- trigonal TiSiC2 in P3m1: PBEsol lattice parameter a 3.178 Å, c 21.16 Å
- triclinic GaIn2PAs2 in P1: B3LYP calculated maximum bandgap in the neighbourhood of the Fermi energy 0.774 eV, calculated HOMO-LUMO energy gap ΔEHL 0.774 eV
- orthorhombic ordered Si0.5Ge0.5 in Pnma, (001) surface, H-capped slab of thickness 6.8 Å: HSEsol electron affinity (EA) 3.5 eV
- rhombohedral MoLiC2 in R-3m, (11-20) surface, 4.6-Å-thick slab: PBEsol work function φ 4.8 eV